DFT results

| crystal | symmetry | functional | volume [Å³/atom] |
|---|---|---|---|
| GaInScN3 | P3m1 | PET-OMAD-S (machine-learned potential) | 11 |